Calculated properties

Q: What does r2SCAN+rVV10 give for an O atom (in CO; bonded to C) of the adsorbed product of the step Ru(dmbd)(CO)3 → Ru(dmbd)(CO)2* + CO* (dmbd = 2,3-dimethylbutadiene) on Pt(111)-(2×2)-O (θ = 1/4, fcc sites) (adsorbate coverage of 0.94 per nm²) (remark: the program warned about the relaxation's electronic state; the product may have lower forms)?
A: The O–C bond length is 1.14 Å and the height relative to the topmost heavy atom of the surface before adsorption is 1.9 Å.

Q: What does r²SCAN give for an O atom (bonded to 1 In, 1 Ga and 1 Zn at 1.88 to 2.04 Å) in a-InGaZnO (In:Ga:Zn = 1:4:1) (melt-quench model no. 8, without defects) (remark: such values missed their lab check; a learned potential made the glass)?
A: The C_Q(¹⁷O) is 5.25 MHz and the quadrupole asymmetry parameter η is 0.80.

Q: What does DD-r2SCAN give for a Pt_Ga center in CuAu-I ordered InGaAs2 (ordered alloy, ground-state structure in each charge state) (remark: not checked against measurements)?
A: The (-/0) CTL above the VBM is 0.50 eV, the pressure coefficient of the (0/-1) transition level relative to the valence band maximum is -2 meV/GPa and the ∂(E_CBM − ε(0/-1))/∂P is 101 meV/GPa.

Task: estimate the RPBE-D3(0) on r2SCAN+rVV10 geometries result for one Si atom on free-standing monolayer h-BN with a 21.8° tilt boundary of pentagons and heptagons, with B-B bonds (the relaxed defect's two sides differ, and one is called the upper) (remark: barely checked against measurements).
Answer: binding energy at the most stable site (relative to the free atom, positive if bound) 1.58 eV and energy relative to an adatom on the pristine sheet, at its deepest site -0.92 eV

Q: What does HSE06 ΔSCF on r2SCAN+rVV10 geometries give for a surface O atom (bonded to H and 2 Hf; donating an H bond to O; level with the adsorbate-free surface's top heavy atom) beside reacted iPrOH (split into C3H7O (on Hf) and H (on O)) on bare monoclinic-phase HfO2 (001) substrate (adsorbate coverage of 0.95 per nm²) (remark: its lab check passed, but had no case like this; the surface is metastable, as it has a lower form; other products may be lower)?
A: The O 1s core-level binding energy (CLBE, from the surface's pre-adsorption vacuum level, aligned to one measured peak) is 537.28 eV and the ΔEB(O 1s) relative to the substrate line is 1.24 eV.

Q: What does B2GP-PLYP-D3(BJ)//ωB97X-D3(BJ) give for the gas-phase dissociative ionization e⁻ + SbMe2(NHtBu) → SbMe(NHtBu) + CH3⁺ + 2 e⁻ (remark: not checked against measurements)?
A: The thermochemical threshold at 0 K is 12.14 eV.

Task: estimate the HSE06 on r2SCAN geometries result for crystalline GaAlAs2 (P-4m2) with 6.8×10²⁰ cm⁻³ of Zn impurities at 6.25% Ga-site occupancy (atomically ordered alloy, neutral dopants on a regular lattice, r2SCAN cell of the dopant-free crystal, SOC off) (remark: not checked against measurements).
Answer: zone-folding-corrected Fermi velocity ratio vF(doped)/vF(undoped band) 0.99, band-unfolding weight on the Fermi surface 96 %, contribution of zinc orbitals to the band on the Fermi surface (FS) 2.1 % and contribution of the replaced host atom to the band at the Fermi surface before doping 0.9 %

Q: What does binary-encounter-Bethe (BEB) theory on G0W0 levels//ωB97X-D3(BJ) give for gaseous InHF (name: fluorohydridoindium) (remark: this method missed its lab check)?
A: The maximum total EI cross section is 5.99 Å².